Calculated properties

| Formula | Case | Functional | Remark | Formation energy at the electrode's Fermi level (against hcp Mg and hcp Hf) [eV] |
|---|---|---|---|---|
| magnesium on hafnium's site in a stack of monoclinic HfO2(010) sandwiched between TiN(001) electrodes with 3.7 more oxygen atoms per nm² | 6-fold O-coordinated site in m-HfO2, 3.2 Å from the electrode's outermost plane at interface 1, 9.4×10¹³ cm⁻² | DFT-PBEsol | one site in one model; not checked against measurements | 2.18 |